DFT results

A defect pair of a substitutional Bi impurity and interstitial Si (Bi_Si–Si_i) in Si (elemental silicon) (q = 0, S = 1/2, approximate Cs symmetry) was studied in PBEsol on HSE06 geometries, where its net spin on all the Bi atoms equals 0.30 electrons and its net spin on all the Si atoms equals 0.70 electrons.